DFT results

trigonal Te (P3121); GGA-PBE; bulk elastic modulus: 22 GPa [measured: bulk modulus = 23.3 GPa (298 K)]
L12 Au3Pt, -1% uniaxial strain parallel to [111]; r²SCAN; E(ε) − E(0): 0.554 meV atom⁻¹; uniaxial stress (+ tensile, − compressive): -0.931 GPa
trigonal SnTiS2Se2 (P3m1), at the lattice parameters of HfSnS2Se2; optB88-vdW; calculated bandgap: 0.4 eV
hexagonal Mo2Hf2CN3 (P-6m2); GGA-PBEsol; average DOS within approximately ±0.2 eV of the Fermi level: 0.490 states/eV per atom